ωB97M-V//r2SCAN+rVV10 run on WCl5 on amorphous SiO2 with 4.1 Si-CH3 groups/nm², coverage 0.69 per nm², intact (remark: not checked against measurements; one small patch, and a learned potential made the glass) finished: adsorption energy, negative when adsorption is favourable = -0.68 eV